Computed values

CH3C(O)2CHC(CH3)O adsorbed on Mo(111) by rev-vdW-DF2 => shortest C–Mo bond length between adsorbate and surface 2.38 Å, shortest H–Mo bond length between adsorbate and surface 2.14 Å, shortest O–Mo bond length between adsorbate and surface 1.93 Å, carbon–hydrogen bond length in the adsorbate 1.15 Å, maximum C–C bond distance in the adsorbate 1.54 Å, longest carbon-oxygen bond length in the adsorbate 1.44 Å
Ni2Si in Pnma, (101) surface, outer planes as cut: Ni/Ni/Ni/Si at depths of 0.0/0.1/0.4/0.7 Å, axes: 5.0 × 3.7 × 7.0 Å by r2SCAN+rVV10//rev-vdW-DF2 (remark: not checked against measurements) => workfunction 4.5 eV [lab value: Ni2Si (Pnma): work function = 4.94 eV]
reaction Co(CH3C(O)CHC(CH2)O)(acac)* → Co(acac)* + CH3C(O)CHC(CH2)O* on Si-terminated CoSi2(111), acac: acetylacetonate by RPBE//rev-vdW-DF2 (remark: this method puts whole depositions too far uphill) => surface reaction energy ΔE, each adsorbate in its own cell -1.00 eV
diamond cubic Si, Cu_Si center, charge 0, spin 1/2, about Cs symmetry, nucleus: Si with 3 Si at 2.34 to 2.37 Å and 1 Cu at 2.37 Å, with the most spin, mean of 2 alike by r2SCAN on HSE06 geometries (remark: not the lowest state that a search found; not HSE06's ground state; may be spin-contaminated; sensitive to the k-mesh) => atomic spin population (Voronoi partitioning) 0.172 electrons
amorphous SiOCN with 11% H (modelled as Si40O40N18C10H14), one HCl molecule, at one cell's bottleneck, in a ring of 8 Si, 1 C, 2 N and 5 O atoms, centred 2.19 Å from the nearest atom of the undisturbed glass, closest contact H to H 2.09 Å by PBE0-D3(BJ) on r2SCAN+rVV10 geometries (remark: not checked against measurements; the glass is a bond-switching model; for the intact gas, which may also react with the glass) => E_a for permeation (highest transition state on the easiest route through the glass vs. the free gas) 0.45 eV, E_a for diffusion (highest transition state on the easiest route through the glass vs. the most stable site) 0.96 eV
CH3CH2CHC* → CH3CHCHC* + H* on the Al-terminated θ-CuAl2(001) surface by optB88-vdW//rev-vdW-DF2 (remark: the same calculation in rev-vdW-DF2 missed its lab check) => forward activation barrier from the adsorbed reactant 0.89 eV
amorphous In2O3, O atom (neighbours In at 2.04 Å (which has 5 O), In at 2.12 Å (6 O), In at 2.13 Å (5 O); 2.6 Å from the defect) at an O vacancy (charge +2; the missing O was bonded to 4 In; nearest metals In at 2.3 Å, In at 2.5 Å, In at 2.5 Å, In at 2.6 Å and In at 3.1 Å) by LAK on r2SCAN geometries (remark: such values missed their lab check; a learned potential made the glass) => ¹⁷O QCC (C_Q) 3.28 MHz, electric-field-gradient (EFG) asymmetry η 0.41
wurtzite AlN with 12.5% Be and 12.5% Zr on the cation sublattice, fully relaxed, single Al36Be6Zr6N48 SQS, single domain by r2SCAN+rVV10 (remark: linear only in small strains; functionals disagree widely) => clamped-ion piezoelectric coefficient e33 -0.48 C/m², e33 (internal-strain contribution) 1.25 C/m²
Y4C5 in Pbam, r2SCAN structure, axes c < a < b by LAK + Boltzmann transport with a constant mean free path (remark: not checked against measurements) => transverse orbital magnetoresistance Δρ/ρ at Bλ = 100 T nm (averaged over three axes) 1.1 %, transverse orbital magnetoresistance Δρ/ρ at Bλ = 1000 T nm (averaged over three axes) 28 %, longitudinal Lorentz-force magnetoresistance Δρ/ρ_0 (three-axis mean, B × mean free path = 100 T nm) 0.56 %, longitudinal Lorentz-force magnetoresistance Δρ/ρ_0 (three-axis mean, B × mean free path = 1000 T nm) 14 %
InAl7N8 in Cm, Bi on In's site, an ordered alloy by DFT-r2SCAN => Q_Bader(Bi), q = +2 1.90 e, Q_Bader(Bi), q = +1 1.63 e, Q_Bader(Bi), q = 0 1.42 e
B3 AlAs, Cl_As center, charge +2, defect conc. 1E20 cm-3, w/o free-carrier scattering by r2SCAN + T-matrix and Boltzmann transport (remark: this method missed its lab check on dopants that give free carriers; rough, as an atom is too loosely held to be harmonic) => average phonon-defect scattering rate at 0.5 THz due to the mass difference only 0.0043 ns⁻¹, average phonon-defect scattering rate at 1 THz due to the mass difference only 0.072 ns⁻¹, average phonon-defect scattering rate at 1.5 THz due to the mass difference only 0.40 ns⁻¹, average phonon-defect scattering rate at 2 THz due to the mass difference only 1.5 ns⁻¹, average phonon-defect scattering rate at 3 THz due to the mass difference only 13 ns⁻¹, average phonon-defect scattering rate at 4 THz due to the mass difference only 34 ns⁻¹
gas-phase reaction Y(NEtMe)3 → YH(NEtMe)2 + MeN=CHMe by transition-state theory on ωB97M-V//PBE0-D3(BJ) (remark: not checked against measurements; the saddle lies below the separated products) => log10(k∞/s⁻¹) at 200 °C 1.4, log10(k∞/s⁻¹) at 300 °C 4.7, log10(k∞/s⁻¹) at 400 °C 7.0
InGaZnO4 (amorphous), O atom (bonded to 3 In and 1 Ga at 1.83 to 2.27 Å), pristine structure from quench run 5 by DFT-r2SCAN (remark: such values missed their lab check; a learned potential made the glass) => ¹⁷O QCC (C_Q) -2.23 MHz, electric-field-gradient (EFG) asymmetry η 0.70
freestanding GaTe monolayer with two adjacent Te vacancies in the same Te plane by dielectric-dependent range-separated hybrid r2SCAN (remark: the same atoms are lower as another defect; such values missed their lab check) => ε(+/2+) − E_v 0.31 eV, E_c − ε(+/2+) 2.52 eV, charge-state transition energy E(+2/+1) on the absolute vacuum scale -5.78 eV
adsorbed CH2NH on Ni(111) by optB88-vdW//rev-vdW-DF2 (remark: the same calculation in rev-vdW-DF2 missed its lab check on binding energies) => Gibbs free energy change on adsorption (harmonic) at 200 °C and 10 Pa 0.06 eV, Gibbs free energy change on adsorption (harmonic) at 300 °C and 10 Pa 0.32 eV, Gibbs free energy change on adsorption (harmonic) at 400 °C and 10 Pa 0.59 eV
a single W adatom at a close-packed step of Cu(100) by DFT-PBEsol (remark: the same calculation in r2SCAN+rVV10 missed its lab check on metal adatoms; the adatom is metastable, as it's lower once it enters or rearranges the surface; functionals disagree on its spin) => E_ads(step foot) relative to the gas-phase atom (negative = exothermic) -5.001 eV
gas-phase reaction SbH3 + H2O → SbH2(OH) + H2 by ωB97M-V//PBE0-D3(BJ) (remark: not checked against measurements; the barrier from the reactants' complex may be much higher) => enthalpy of activation at 298 K (one step, relative to separated reactants) 170.9 kJ/mol, Gibbs free energy of activation at 298 K and 1 bar (one step, relative to separated reactants) 210 kJ/mol, Gibbs free energy of activation at 500 K and 1 bar (one step, relative to separated reactants) 237 kJ/mol, Gibbs free energy of activation at 700 K and 1 bar (one step, relative to separated reactants) 264 kJ/mol
HfO2 (Pca2₁) doped with Si at 6.25% of the cation sublattice, uniform switching through the tetragonal structure, (111) film, ε_biax = +1%, one quasirandom Hf30Si2O64 cell by r2SCAN+rVV10 (remark: the tetragonal structure is distorted) => average anion displacement during polarization switching, measured against the cations 0.390 Å, average effective charge carried by an anion during switching -1.91 e
amorphous Al2O3 with 7.2 F per nm², etch step HF(g) → F (on 1 Al) + H (on 1 O) (HF splitting its H-F bond, starting over Al and O), 1.11 nm² cell by r2SCAN+rVV10 (remark: one patch of a glass that a learned potential made; the surface is metastable, as it has a lower form; charges from the smooth valence density) => net charge of the gas-derived atoms at the transition state from Bader analysis -0.08 e
α-AlF3 (01-12) surface with one additional AlF3 unit on it, reaction Al* + F* + H2(g) → AlH* + HF(g) at the added Al atom (originally bonded to 5 F), 1.92 nm² slab cell by ωB97M-V//r2SCAN+rVV10 (remark: not checked against measurements) => energy of reaction for ligand uptake 1.63 eV
reaction of ZnCl2 with SiH4 to form Zn(SiH3)Cl and HCl in the gas phase by ωB97M-V//ωB97X-D3(BJ) (remark: not checked against measurements) => enthalpic barrier at 298 K from infinitely separated reactants along the singlet reaction path 160.3 kJ/mol
oxidative attack of H2O2 on the Ge–Si bond of the GeHF2–SiH3 cluster model of SiGe in water, microsolvated by 3 additional H2O, c(etchant) = 1 mol/L, oxidation in multiple steps by ωB97M-V/SMD//B3LYP-D4 (remark: this method missed its lab check) => electronic energy of the post-reactive complex measured from the reactants at infinite separation -494.0 kJ/mol
gas-phase dissociative ionization e⁻ + FeCp → Fe + Cp⁺ + 2 e⁻ by B2GP-PLYP-D3(BJ)//ωB97X-D3(BJ) (remark: not checked against measurements; a ground state's spin is unsure) => thermochemical threshold at 0 K 10.64 eV
short-circuited metal-ferroelectric-metal capacitor of P4mm PbTiO3(001) with SrO-terminated SrVO3(001) as the metal, 17 cation planes thick, ending in TiO2, cubic perovskite SrVO3 strained to fit the film, abrupt single-domain model, at the interface that the polarization points away from by r2SCAN+rVV10 (remark: not checked against measurements) => areal density of contacts between titanium in the film and oxygen in the electrode 6.6 per nm², minimum distance between Ti in the film and O in the electrode 2.25 Å, avg. contact length, film Ti to electrode O 2.25 Å, areal density of contacts between oxygen in the film and strontium in the electrode 26.6 per nm², minimum distance between O in the film and Sr in the electrode 2.59 Å, avg. contact length, film O to electrode Sr 2.59 Å